DFT results

Within ωB97X-D3(BJ), gaseous B(O)Me⁺ (doublet, cation of: methyloxoboron) is found to have a zero-point vibrational energy of 1.071 eV, a lowest harmonic vibrational frequency of 223 cm^-1 and a harmonic wavenumber of the highest-frequency mode of 3080 cm^-1. Within ωB97M-V//ωB97X-D3(BJ), gaseous Au(N2) (name: (dinitrogen)gold) is found to have an Au 6s character of the added electron's orbital in the geometry-optimised anion of 100 % and an RMS radius of the excess-electron orbital in the relaxed anion of 2.0 Å. Al₂Ti (#65) (stoichiometric compound, cell setting with a < b) was studied in RPBE + transition-state theory with r2SCAN vibrations (remark: the same calculation in r2SCAN missed its lab check on diffusion in compounds; a lower path may exist), where its activation energy for net-transport (non-tracer) diffusion of whole formula units along the a axis at 300 °C equals 3.46 eV, its log10 Da of whole formula units (Da in cm²/s, net transport along a, not tracer) at 100 °C equals -46.8, its log10 Da of whole formula units (Da in cm²/s, net transport along a, not tracer) at 300 °C equals -30.5 and its log10 Da of whole formula units (Da in cm²/s, net transport along a, not tracer) at 400 °C equals -26.0. dissociation of adsorbed Si₂H₆ into 2 adsorbed SiH₃ on Mo(110) at a F precoverage of 10.7 nm⁻² (cell cross-section 1.12 nm^2) was studied in optB88-vdW//rev-vdW-DF2 (remark: the same calculation in rev-vdW-DF2 missed its lab check on clean surfaces' barriers; the layer has a lower arrangement that the search missed; any barrier to entering the layer is left out; only an estimate, as no saddle converged; further bonds break past the saddle), where its saddle-point energy with respect to the gaseous reactant equals -0.12 eV. Within r2SCAN, Pt_Si in 4H-SiC (#186) (Si(h) site, total magnetization 0 μ_B (q = +2) and 1 μ_B (q = +1)) (remark: such values missed their lab check) is found to have a ΔE_rel at q = +2, initial geometry q = +1 of 0.25 eV, a Huang–Rhys factor on the q = +2 potential energy surface, starting from the q = +1 structure of 3.7, an effective phonon energy ħΩ in charge state +2, along the +2/+1 configuration coordinate of 54 meV, a ΔE_rel at q = +1, initial geometry q = +2 of 0.26 eV, a Huang–Rhys factor on the q = +1 potential energy surface, starting from the q = +2 structure of 3.8 and an effective phonon energy ħΩ in charge state +1, along the +2/+1 configuration coordinate of 57 meV. Within PBE0-D3(BJ)//ωB97X-D3(BJ), the gas-phase dissociative electron attachment e⁻ + YCl2(OEt) → YCl(OEt) + Cl⁻ (remark: not checked against measurements) is found to have a minimum energy thermochemically required for the reaction at 0 K of 1.69 eV. Within r2SCAN+rVV10, aluminum-doped ZrO₂, monoclinic P21/c polymorph, 6.25% cation-site substitution, 1.56% of O sites vacant as compensation (polar-phase (001) in-plane lattice, ε∥ = +3%, this phase in its lowest-energy epitaxial orientation, single quasirandom Zr₃₀Al₂O₆₃ supercell) is found to have a mean Born charge of aluminum of 3.32 e, a mean Born charge of zirconium of 5.22 e and a mean Born charge of oxygen of -2.59 e. the aqueous equilibrium [Ca(H2O)9]²⁺ + C2H6O7P2²⁻ ⇌ [Ca(C2H6O7P2)(H2O)5] + 4 H2O (ligand, in any protonation state: 1-hydroxyethane-1,1-diphosphonate) was studied in ωB97M-V/SMD//B3LYP-D4 with no outer waters (remark: this method missed its lab check; the method's mean absolute error on like measurements is 8.1 log units), where its binding constant expressed as log10 K at 25 °C equals 14.6 and its standard Gibbs energy of reaction (ΔrG°) at 25 °C equals -83.1 kJ mol⁻¹. Within r2SCAN, Hf₀.₅Zr₀.₅O₂:Zn (Pca2₁, 3.12% cation-site substitution, 1.56% of O sites vacant for charge balance) (no applied stress, random alloy modelled by one Zr₁₆Hf₁₅ZnO₆₃ SQS, single-domain, axis convention: 1 the longest axis, 3 parallel to P on the fluorite-referenced branch) (remark: not checked against measurements) is found to have a stiffness tensor element c44 of 83 GPa, a stiffness tensor element c55 of 79 GPa and a stiffness tensor element c66 of 116 GPa. interstitial O in amorphous Ga2O3 (at a site where it rests at charge 0 as a peroxide ion, with O bonded to Ga at 1.95 Å, Ga at 2.01 Å, and O bonded to Ga at 2.02 Å, Ga at 2.13 Å, Fermi level at the conduction band minimum, against ½O2) was studied in r2SCAN (remark: a learned potential made the glass; not checked against measurements, and a related check on crystals missed; one site in one model), where its E^f (q = 0) equals 1.00 eV and its E^f (q = -2) equals -1.49 eV. Hf₀.₅Zr₀.₅O₂:La (Pca2₁, 6.25% cation-site substitution, 1.56% of O sites vacant for charge balance) (film orientation (001), biaxial strain +1%, one Hf₁₅Zr₁₅La₂O₆₃ SQS, switching path: uniform, via tetragonal) was studied in PBEsol (remark: the same calculation in r2SCAN+rVV10 missed its lab check; the tetragonal structure is no minimum here, so the path may pass by others; real films switch at far lower fields), where its Ec,int from the path's maximum slope, forward direction equals 10.3 MV/cm and its Ec,int from the path's maximum slope, backward direction equals 6.3 MV/cm. Within HSE06-D3(BJ)//r2SCAN+rVV10, the reaction Cu* + TMEDA(g) → Cu(TMEDA)* (TMEDA = tetramethylethylenediamine) at a top Cu atom (originally bonded to 3 I) on CuI(110) surface (1.52 nm^2 surface supercell) (remark: not checked against measurements; includes a rearrangement of the surface) is found to have a ΔE of ligand uptake of -1.06 eV. Within DLPNO-CCSD(T)/CBS//B3LYP-D4 plus ωB97M-V/SMD solvation, the aqueous cleavage of the Si-O bond of Si(NH2)2(OH)-OSiH3 (a cluster model of silicon oxynitride) by acid hydrolysis with H3O⁺ (3 further explicit waters, etchant at 1 mol/L, associative path) (remark: this method missed its lab check; the change with temperature is unreliable; probably overstates the barrier, as another protonated group would leave first) is found to have a log10 of the per-bond transition state theory rate in s⁻¹ at 80 °C in 1 M etchant of 2.6 and a log10 of the per-bond transition state theory rate in s⁻¹ at 160 °C in 1 M etchant of 4.2. Within LAK, Sc₂Pt (#62) (at the r2SCAN equilibrium geometry, lattice constants ordered b < a < c) is found to have an areal ballistic conductance for transport normal to the (001) plane of 0.374 ×10¹⁵ S/m², an areal ballistic conductance for transport normal to the (100) plane of 0.237 ×10¹⁵ S/m², an areal ballistic conductance for transport normal to the (010) plane of 0.386 ×10¹⁵ S/m², an areal ballistic conductance for transport normal to the (110) plane of 0.348 ×10¹⁵ S/m², an areal ballistic conductance for transport normal to the (101) plane of 0.306 ×10¹⁵ S/m² and an areal ballistic conductance for transport normal to the (011) plane of 0.376 ×10¹⁵ S/m². Within HSE06, Oᵢ in baddeleyite (ZrO₂) (charge +1, spin 1/2, about C1 symmetry, nucleus: Zr with 8 O at 2.05 to 2.79 Å, 2.79 Å from the atom with the most spin) (remark: this charge is never the stable one; the isotropic part is numerically unsure by about 3 MHz; the isotropic part lacks core polarization) is found to have an isotropic ⁹¹Zr HFCC of -4.29 MHz. Within ωB97M-V//PBE0-D3(BJ), gaseous RhF (remark: spin-orbit coupling is treated only roughly; the program warned about an electronic state) is found to have a ground-state multiplicity of 3. F on O's site in cubic Y2O3 (Ia-3) (charge 0, spin 1/2, about C1 symmetry, nucleus: Y with 5 O at 2.21 to 2.37 Å and 1 F at 2.60 Å, with the most spin) was studied in PBEsol on HSE06 geometries (remark: hardly checked against measurements for such a metal; this charge is never the stable one; the orbital term is left out, and may be large; the isotropic part lacks core polarization), where its isotropic part of the ⁸⁹Y hyperfine tensor equals -67.8 MHz and its Y-89 axial HFCC b (A∥ = a_iso + 2b) equals -2.69 MHz. An O atom (neighbours Ga at 1.80 Å (which has 4 O), Ga at 1.85 Å (4 O), Zn at 2.06 Å (4 O); 3.22 Å from the defect) at an O vacancy (charge +2; the missing O was bonded to 2 Ga and 1 Zn; nearest metals Ga at 1.8 Å, Zn at 2.0 Å, Ga at 2.7 Å, Zn at 3.0 Å and Zn at 3.5 Å) in amorphous 1:3:6 indium-gallium-zinc oxide was studied in r2SCAN (remark: not checked against measurements; a learned potential made the glass; includes a lasting rearrangement of the glass; without the cell's charged background, about 0.2 eV higher per unit of positive charge; with the core hole its sign may differ), where its ΔEB(O 1s, initial state) with respect to the pristine-film O average equals -0.12 eV and its O 1s binding energy shift without final-state effects, relative to the same atom in the absence of the defect equals -0.76 eV. The reaction N-H* + HfCp2Cl2 → N-Hf(C5H5)Cl2* + CpH (HfCp2Cl2 = dichlorobis(cyclopentadienyl)hafnium) on amorphous Si₃N₄ film surface with NH₂ and NH site densities of 4.3 and 4.3 nm⁻², respectively (1.16 nm² supercell, gas pressure 10 Pa) was studied in transition-state theory on ωB97M-V//r2SCAN+rVV10 (remark: r2SCAN+rVV10 missed its lab check on sticking probabilities; a higher saddle may lie on the way; its edge-sharing tetrahedra may be unusually reactive; one patch of a glass that a learned potential made; the adsorbed and transition states count from slightly different forms of the surface; the slab has a lower form; with estimated vibrations), where its log₁₀ of the net reaction rate per surface site (s⁻¹) at 150 °C, side reactions ignored equals -14.1, its log₁₀ of the net reaction rate per surface site (s⁻¹) at 250 °C, side reactions ignored equals -11.8, its log₁₀ of the net reaction rate per surface site (s⁻¹) at 350 °C, side reactions ignored equals -10.3 and its log₁₀ of the net reaction rate per surface site (s⁻¹) at 450 °C, side reactions ignored equals -9.2. anatase TiO2 with 3 Hf for Ti in 8 formula units (one quasi-random cell, stress-free, space group P2, the ideal anatase cell's axes a ≤ b) was studied in PBEsol (remark: not checked against measurements; the cell is polar, so this may be a frozen ferroelectric's response; includes local shifts around the defects), where its ionic polarization calculated from formal charges equals 1.2 μC/cm². a free-standing (001) film of 6 cation layers cut from tetragonal (P42/nmc) HfO2 (indexed on a 3.6 × 3.6 × 5.2 Å cell, with 1 HF taken up on each face per 25 Å² cell) was studied in LDA on r2SCAN+rVV10 geometries (remark: not checked against measurements; the film left that phase as it relaxed, and what it became depends on the search; sensitive to the arrangement of H), where its absolute electrostatic potential energy difference between the vacuum regions on either side of the slab equals 0.19 eV. Within HSE06, B_Al in wurtzite AlN (#186) (net magnetization 1 μB (q = +1), 0 μB (q = 0)) (remark: from an extrapolated curve; such values missed their lab check) is found to have a ΔE_rel at q = +1, initial geometry q = 0 of 1.67 eV and a Huang–Rhys factor on the q = +1 potential energy surface, starting from the q = 0 structure of 32. A free-standing 0.74 nm thick (111) film of NiAl (Pm-3m) (9 atomic layers, both faces Al-terminated, with 7.1 O atoms/nm² adsorbed in an ordered layer on the top face, 300 K, current along [10-1]) was studied in r2SCAN (remark: not checked against measurements), where its conductance per unit width in the ballistic limit (Fermi energy shifted by -0.2 eV) equals 5.45 G₀/nm, its conductance per unit width in the ballistic limit (Fermi energy shifted by -0.1 eV) equals 4.61 G₀/nm, its conductance per unit width in the ballistic limit (Fermi energy shifted by +0.1 eV) equals 5.93 G₀/nm and its conductance per unit width in the ballistic limit (Fermi energy shifted by +0.2 eV) equals 6.87 G₀/nm. A P atom (bonded to 3 O of the surface) of reacted PCl3 (split into P (on O) and 3 × Cl (on Al)) on clean α-Al₂O₃(0001) surface (coverage 0.73 × 10¹⁴ cm⁻²) was studied in r2SCAN ΔSCF on r2SCAN+rVV10 geometries (remark: not checked against measurements; other products may be lower), where its P 2p3/2 binding energy shift relative to P bonded to 3 Cl in gas-phase PCl₃ equals -1.59 eV, its P 2p3/2 XPS shift due to initial-state effects, relative to P with 3 bonded Cl neighbors in PCl₃ vapor equals -0.70 eV and its final-state effect on the P 2p3/2 core-electron binding energy shift from P bonded to 3 Cl in gaseous PCl₃ equals -0.89 eV.